1. ZnZrF6 (Fm-3m), holes: r2SCAN+SOC Seebeck coefficient at 900 K and a carrier concentration of 1e+18 cm⁻³ 857 μV K⁻¹, Seebeck coefficient at 900 K and a carrier concentration of 1e+19 cm⁻³ 658 μV K⁻¹, Seebeck coefficient at 900 K and a carrier concentration of 1e+20 cm⁻³ 460 μV K⁻¹, Seebeck coefficient at 900 K and a carrier concentration of 1e+21 cm⁻³ 260 μV K⁻¹
2. orthorhombic MgCdTe<sub>2</sub> (Pmc2<sub>1</sub>), hole carriers: r2SCAN+SOC maximum power factor divided by relaxation time at 300 K 6.4 ×10¹⁰ W/(m K² s), maximum power factor divided by relaxation time at 600 K 17 ×10¹⁰ W/(m K² s), maximum power factor divided by relaxation time at 900 K 29 ×10¹⁰ W/(m K² s)
3. BiRuS (P21/c): DFT-r2SCAN calculated energy gap 0.5 eV
4. rhombohedral YBi<sub>3</sub>O<sub>6</sub> (R-3): DFT-r2SCAN Fröhlich α (electrons) 3.20, e⁻ polaron binding energy 161 meV, conduction-band polaron mass 2.4 m_e, average LO phonon energy 48 meV
5. monoclinic Cd<sub>2</sub>Sn<sub>2</sub>As<sub>3</sub>P (C2): r2SCAN+rVV10 average second-order on-site IFC of Cd atoms 90 N/m, average second-order on-site IFC of Sn atoms 168 N/m, average second-order on-site IFC of As atoms 147 N/m, average second-order on-site IFC of P atoms 154 N/m
6. hexagonal Sc<sub>2</sub>O<sub>2</sub>Se (P6<sub>3</sub>/mmc), at 600 K: DFT-r2SCAN Λ<sub>median</sub> of heat-carrying phonons 12 nm, median phonon group velocity (heat-carrying modes) 3.5 km/s, κ-weighted median phonon relaxation time 3.4 ps
7. Ca2BiInO6 (R-3): DFT-r2SCAN specific heat c<sub>v</sub> at 298 K 0.407 J g⁻¹ K⁻¹
8. ZrNBr (Pmmn): r2SCAN+rVV10 Zr a-axis RMS displacement at 298 K 0.064 Å, √⟨u_b²⟩ of Zr at 298 K 0.065 Å, rms displacement of Zr along c at 298 K 0.098 Å, N a-axis RMS displacement at 298 K 0.068 Å, √⟨u_b²⟩ of N at 298 K 0.065 Å, rms displacement of N along c at 298 K 0.111 Å
9. monoclinic TaTe<sub>2</sub> (C2/m): r2SCAN+rVV10 distance between the nearest tantalum and tellurium atoms 2.66 Å
10. monoclinic Ni(BF<sub>4</sub>)F (C2/c): r2SCAN+U (remark: without LO-TO splitting) maximum zone-center phonon frequency (no LO-TO splitting) 1091 1/cm
11. HoAuSn (F-43m), at 600 K: DFT-r2SCAN ω at 50% κ<sub>ph</sub> accumulation (100 nm grains) 57 1/cm, ω at 90% κ<sub>ph</sub> accumulation (100 nm grains) 123 1/cm
12. orthorhombic GdTiO<sub>3</sub>: r2SCAN+U percent a-axis strain at 1% volumetric strain 0.26, axial strain ε<sub>b</sub> (%) at a volume strain of 1% 0.38, percent expansion of the c axis for 1% volume expansion 0.36